r2SCAN+rVV10 gives Ag2 K1 P2 Rb3 in Pm, no. 6 a mean Bader basin volume (Rb) of 28.2 Å³, a mean Bader basin volume (K) of 22.9 Å³, a mean Bader basin volume (Ag) of 28.7 Å³ and a mean Bader basin volume (P) of 36.2 Å³.